Simulation summary

r2SCAN predicts that ordered TaW0.5Mo0.5 (space group F-43m) has a density of states within about 0.4 eV of the Fermi level of 0.717 states/eV per atom.
HSEsol predicts that the (100) surface of BaPd2InGe (space group P4/nmm) (9.0 Å film) (remark: doubtful) has a density of states within about 0.2 eV of the Fermi level of 0.609 states/eV per atom.
mBEEF predicts that TaTi7N4 (space group Imma) (middle pair) has a density of states within about 0.4 eV of the Fermi level of 0.464 states/eV per atom.
HSE06 gives HgZnSSe (space group R3m) a calculated band gap of 0.75 eV.
HSE06 gives the (100) surface of orthorhombic beryllium silicon nitride (space group Pna21) (5.0 Å film) a surface energy of 2.19 J/m2.
DD-r²SCANH predicts that AgBC4P2N2 (space group Cmm2) has a calculated band gap of 5.83 eV.
r²SCAN+D3(BJ) gives BiSbAs2Se2 (space group C2/m) (remark: doubtful: the cell and its end members may not have kept one structure) an energy of mixing from BiAsSe and SbAsSe in the C2/m structure of 1.668 meV/atom.
SevenNet-0 (machine-learned potential) predicts that a neutral F interstitial in Sn3Ge12Si (space group P3m1) (48-atom cell, from the pure elements) has a defect formation energy of -2.39 eV.
EAM (force field) predicts that TiFe3Al2 (space group P4/mmm) has a volume of 13.7 Å³/atom.
r2SCAN gives Ba2CuZn3Sn4 (space group C222) a lattice constant a of 6.677 Å, a lattice constant b of 6.683 Å and a lattice constant c of 11.23 Å.
MACE-MPA-0 (machine-learned potential) gives MnNiSe3 (space group R-3) (remark: not the ground state) a bulk modulus of 44 GPa.
HSE06 gives ordered Hf0.5Zr1.5Pd (space group P4mm) (remark: doubtful: it includes the strain energy of another functional's geometry) an energy of formation of -0.57 eV/atom.
r2SCAN predicts that a Mn-for-Fe substitution in FeIrO4 (space group I41md) (1 in 4) (remark: doubtful: the cells may be in different spin or electronic states, so their differences needn't come from the stated change) has a change in volume per atom of 2.433 %.
r2SCAN gives a Sn-for-As substitution in SbAs2Se6 (space group C2/c) (1 in 8) (remark: doubtful: the cells may differ in a second way, such as a distortion that only some of them made, so their differences needn't come from the stated change) a density of states within about 0.4 eV of the Fermi level of 0.293 states/eV per atom.
HSE06 predicts that FrBrCl3 (space group P1) has a calculated widest gap near the Fermi level of 3.700 eV and a calculated gap between filled and empty levels of 3.700 eV.
r²SCAN+rVV10 predicts that a Ge-for-Sb substitution in In2Al2As3Sb (space group P3m1) (1 in 4) has a calculated widest gap near the Fermi level of 0.547 eV and a calculated gap between filled and empty levels of 0.000 eV.
PET-OMat-S (machine-learned potential) predicts that a La-for-Y substitution (4-fold site) in Y3Si2 (space group P4/mbm) (1 in 18) has a substitution energy of 0.65 eV.
vdW-DF3-opt2 predicts that the (010) surface of PdAu2Sn4 (space group C2/m) (4.2 Å film) (remark: doubtful: it includes the strain energy of another functional's geometry) has a surface energy of 0.78 J/m2.
SCAN+rVV10 gives cadmium oxalate (space group P21/c) a calculated widest gap near the Fermi level of 3.875 eV and a calculated gap between filled and empty levels of 3.875 eV.
r²SCAN+D3(BJ) predicts that an isolated sheet of Bi3SbS2Te4 (space group Pm) (2 layers) has a cleavage energy of 0.34 J/m2.
r2SCAN gives a neutral Ru vacancy in K2RuBr6 (space group Fm-3m) (36-atom cell) a mean outward shift of the defect site's first shell of neighbours of 0.190 Å and a largest shift of a host atom of 0.382 Å.
PBEsol predicts that the (110) surface of CrMn2C (space group Cmcm) (12.6 Å film) (remark: doubtful) has a net moment of 0.31 μB/atom.
HSE06 gives a neutral Mo vacancy (next to 3 Mo and 11 V) in V13Mo3 (space group Amm2) (32-atom cell) a density of states within about 0.4 eV of the Fermi level of 0.978 states/eV per atom.
HISS predicts that Rb4KH5 (space group R-3m) has a calculated band gap of 4.40 eV.